Simulation summary

MoTiGdO6 (P212121)
functional: HSE06, on the structure from r2SCAN+U
electronic dielectric constant: 5.70

Nb10Ta5Ba2O32 (R3)
functional: r²SCAN
shear modulus G: 72 GPa
elastic modulus: 186 GPa

Pt6V2Ti (Immm)
functional: r²SCAN
density: 16.48 g cm⁻³
energy relative to competing phases: 44 meV per atom
crystal binding energy relative to isolated atoms: 6.07 eV/atom
DOS at EF: 0.62 per eV per atom

Cs2TlGe3F9 (P1)
functional: r²SCAN
bulk modulus: 13 GPa

SnInI3 (R3c)
functional: TASK
theoretical energy difference ΔEg between the smallest direct and fundamental band gaps in TASK: 0.00 eV

RuIr3BeSi2 (Pnma)
functional: r²SCAN
density: 14.11 g cm⁻³
energy relative to competing phases: 29 meV per atom
crystal binding energy relative to isolated atoms: 6.47 eV/atom
DOS at EF: 0.20 per eV per atom

NbNOF6 (P-1), (011) facet
functional: r2SCAN+rVV10
surface formation energy: 0.25 J/m2

WHf3N6 (Ia-3)
functional: HSE06
theoretical direct gap Eg^dir: 1.96 eV

ZnHgAg (I4mm)
functional: r2SCAN+rVV10
shear modulus G: 14 GPa
elastic modulus: 40 GPa

K2GeTe4 (Pnma), (001) facet
functional: r²SCAN
remark: perhaps lowered by a distortion
surface formation energy: 0.21 J/m2

OsAc3 (C2/m)
functional: r²SCAN
cell volume per atom: 41.7 Å^3/atom

ordered Ge0.75Si0.25S2 (Cc)
functional: optB86b-vdW
total magnetic moment per atom: 0.00 μB per atom